Computed values

At the HSE06@PBE level, NaLiSb2Se4(010) surface in Cm, monoclinic (11.5 Å thick) shows a CBM depth below vacuum of 4.1 eV. At the PBEsol+U level, Sr2MnSnO6 in P-3m1 shows a total magnetic moment per atom of 0.3 Bohr magnetons per atom. According to PET-OMat-S (machine-learned potential), Ni2AsI in P-6m2, hexagonal has an elastic stiffness c44 of 8.43 GPa, a Poisson's ratio from the Hill-averaged bulk and shear moduli of 0.399, a longitudinal acoustic velocity (polycrystalline average) of 3.703 km/s, a polycrystalline transverse sound velocity of 1.520 km/s and a Debye temperature from elastic constants of 196.0 K. At the GGA-PBEsol level, AlCu in P4/mmm, tetragonal shows a N(E) within ~0.2 eV of EF of 0.329 states/eV per atom and an average vF of 9.300 10⁵ m/s. According to SevenNet-l3i5 (machine-learned potential), a Ga_{Si} center (next to 4 Ni) in CoNi3Si8 in Pmmm, orthorhombic (on 1 of 16 sublattice sites) has an energy of substitution of -0.1 eV. At the GGA-PBEsol level, a neutral Va_{N} center (site 2 of 4) in Ge3N4 in P31c, trigonal (28-atom simulation cell, Ge-rich chemical potentials) (remark: doubtful: it includes the strain energy of another functional's geometry) shows a defect formation enthalpy ΔHf of 2.5 eV. Measurements on Na2SrGeS4 (trigonal, R3c) find a density of 2.998 g/cm³ (calculated from X-ray cell). At the GGA-PBEsol level, Na2SrGeS4 in I-42m, tetragonal shows a ρ_calc of 2.942 g cm⁻³, an average nearest-neighbor distance ⟨dNN⟩ of 2.442 Å, a lattice parameter a of 7.154 Å, a unit-cell parameter c of 7.379 Å and an average nearest-neighbor distance around Na (CN = 4) of 2.687 Å. At the GGA-PBEsol level, a neutral O interstitial in Zr2Ti2Si3Ge in P1 (32-atom cell) shows a largest atomic shift in the host crystal of 0.233 Å. According to GGA-PBE, LuTaO4(001) surface in P2/c, monoclinic (7.9 Å thick) has a surface energy per unit area of 1.4 J/m^2. At the LDA level, body-centered cubic Mo(111) surface (5.4 Å thick) shows a N(E) within ~0.2 eV of EF of 1.274 states/eV per atom. According to MACE-MPA-0 (machine-learned potential), a neutral O vacancy (next to 2 Ta) in YTaO4 in I-4m2 (30-atom cell, from the pure elements) has a defect formation enthalpy ΔHf of 6.0 eV. According to HSE06@PBE, a sheet of WSeS in P-3m1, trigonal (1 monolayer) (remark: doubtful) has an ionization energy of 5.3 eV.